Calculated properties

At the DFT-r2SCAN level, a substitutional S impurity at the Se site (S_Se) (site 1 of 3) in La6BiSe5 in C2/m (site fraction 1/15) shows a unit-cell parameter a of 7.573 angstrom, a b-axis length of 13.14 angstrom, a lattice parameter c of 7.597 angstrom, a mean distance between the dopant and its 6 nearest neighbours of 2.974 angstrom and a volume change per atom of -0.575 %. At the DFT-r2SCAN level, a substitutional Sr impurity at the Ac site (Sr_Ac) in K2AcBiSe4 in P2/m (site fraction 1/4) shows a unit-cell parameter a of 7.641 angstrom, a b-axis length of 4.420 angstrom, a lattice parameter c of 8.099 angstrom, a mean distance between the dopant and its 6 nearest neighbours of 3.104 angstrom and a volume change per atom of -0.594 %.